First-principles data

V$_3$Cr (space group Fm$\bar{3}$m) by BLYP -> density of states within about 0.4 eV of the Fermi energy 1.375 states/eV per atom
PtPdSi$_2$ (space group Pmc2$_1$), $\mathrm{As_{Si}}$ (next to 4 Pd, 2 Pt and 2 Si), (010) biaxial strain ε$_∥$ = +2.4% (ordered-cell indexing), 25% As by DFT (LDA) -> density of states within about 0.4 eV of the Fermi energy 0.315 states/eV per atom